compound; space group; case; method; remark; result
HfFe4Pt; F-43m; spins parallel; DFT (LDA); -; "average DOS within approximately ±0.2 eV of the Fermi level 0.949 states/eV per atom; spin polarisation of the electronic states near the Fermi level -22.83 %; largest atomic spin magnetic moment 1.890 μ_B"
ordered Al0.5Ga0.5N; P3m1; +2.4% uniaxial strain along [0001], other dimensions held; DFT-PBEsol; -; theoretical E_gap 2.57 eV
Na4K2I5Cl; C2/m; -; hybrid DFT (HSE06); -; theoretical E_gap 4.50 eV
Mn3Se4; Fd-3m; -; SevenNet-0 (machine-learned potential); "not the ground state; without LO-TO splitting"; highest optical phonon frequency at Γ 238 1/cm
Ga6PAs2Sb3; P1; -; rMS-RPBEl; doubtful: it includes the strain energy of another functional's geometry; ΔEf -0.20 eV/atom
CaMnAs; P4/nmm; at 4.5 GPa; DFT-PBEsol; -; "stiffness matrix element C13 58.76 GPa; stiffness matrix element C33 123.7 GPa; stiffness matrix element C44 55.22 GPa; largest atomic spin magnetic moment 1.935 μ_B; Poisson's ratio (Hill) 0.257; longitudinal sound velocity vl (polycrystalline) 5.613 km/s"
Sc3Ni2Zn; P4/mmm; -; DFT-PBEsol; -; bulk modulus B 104 GPa
Ti3NbCu2; P4/mmm; -1.2% biaxial strain in the (100) plane; DFT-PBEsol; doubtful; strain energy 0.440 meV atom⁻¹
Cs3VTe4; I-43m; -; DFT-PBEsol; -; "hole effective mass mh* harmonically averaged over directions 0.946 mₑ; stiffness matrix element C11 26.18 GPa; stiffness matrix element C12 3.57 GPa; stiffness matrix element C44 -4.25 GPa"
ordered Hf0.5Ti0.5O2; P-421m; -0.8% biaxial strain in the (001) plane; DFT-PBEsol; -; strain along the (001) plane normal 0.519 %
V2Ga3; P-1; -; r2SCAN-L; -; V/N 14.4 Å³ per atom
C22H18O2; P-1; at 2 GPa; PBEsol+D3(BJ); doubtful; effective mass of electrons 5.00 mₑ
Fe7Pb; I4/mmm; -; PET-OMat-S (machine-learned potential); -; ΔEf 0.21 eV/atom
Nb4W2CoCu; R-3m; -; DFT (r2SCAN); -; bulk modulus B 205 GPa
CoPtRu2Si5; P3m1; -; OFR2; -; average DOS within approximately ±0.2 eV of the Fermi level 0.427 states/eV per atom
Mo3Co3Ni2; Pmm2; on the lattice of Mo3Co3Pt2; AM05; -; "average DOS within approximately ±0.2 eV of the Fermi level 1.142 states/eV per atom; spin polarisation of the electronic states near the Fermi level -30.75 %; largest atomic spin magnetic moment 1.668 μ_B"
Pb3In2O5Se; P4/mmm; -; DFT-PBEsol; without LO-TO splitting; highest optical phonon frequency at Γ 665 1/cm
MnTiVSe4; Cm; spins parallel; DFT-PBEsol; -; V/N 17.9 Å³ per atom
TlYbF3; Pm-3m; -; HSE06+BSE; -; median energy of optical transitions 7.104 eV
Mo2N; I41/amd; +2.4% uniaxial strain along [110]; DFT-PBEsol; -; "average DOS within approximately ±0.2 eV of the Fermi level 0.684 states/eV per atom; strain energy 8.129 meV atom⁻¹; tension-positive uniaxial stress 9.270 GPa"
Cs2MnFeC6N6; Fm-3m; -; hybrid DFT (HSE06); -; largest atomic spin magnetic moment 4.564 μ_B
Lu2SiSe; R-3m; -; PET-OMat-S (machine-learned potential); -; ΔEf -1.22 eV/atom
InTi4NiSe8; F-43m; on the lattice of InCr4NiSe8; DFT-PBEsol; -; "⟨dNN⟩ 2.406 Å; Ti-site bond length averaged over the 6 nearest neighbours 2.559 Å"
TiTaNiGe5; P4/mmm; -; HSE12; -; V/N 15.3 Å³ per atom
Fe3CoPt2Ni2; Pmmm; -; MACE-MPA-0 (machine-learned potential); -; bulk modulus B 208 GPa
L12-ordered Au3Cu; -; -1% biaxial strain in the (110) plane; DFT (r2SCAN); -; "ρ 16.92 g/cm³; ⟨dNN⟩ 2.810 Å; min. Cu–1NN distance 2.810 Å; maximum distance from Cu to its first-shell neighbors 2.877 Å; strain along the (110) plane normal 1.391 %"
ordered Sr0.5Ca0.5Y2O4; Amm2; +2.4% biaxial strain in the (001) plane; hybrid DFT (HSE06); -; theoretical E_gap 4.75 eV
In2Ga3As5; Imm2; -; MACE-MPA-0 (machine-learned potential); -; V/N 26.1 Å³ per atom
InGa2TeSe2; P3m1; at 1 GPa; HSE06+D3; -; V/N 27.4 Å³ per atom
AgPAsN; P1; -; rMS-RPBEl; doubtful: it includes the strain energy of another functional's geometry; ΔEf 0.22 eV/atom
BiRuO3; Pm-3m; -; r2SCAN+SOC; -; net magnetic moment μ 0.25 Bohr magnetons per atom
SrCd2YTe4; Imma; Imma order with 46% unlike pairs; DFT (r2SCAN); -; V/N 32.2 Å³ per atom